Formula & System & Theory & Remark & Energy per atom relative to the bulk metal [eV] & Binding energy per atom against free atoms (positive if bound) [eV] \\
\hline
Mo_5 cluster on the clean m-WO$_3$(001) surface & lowest form found, unreacted with the surface & r2SCAN+rVV10 & this method missed its lab check & 1.73 & 4.26 \\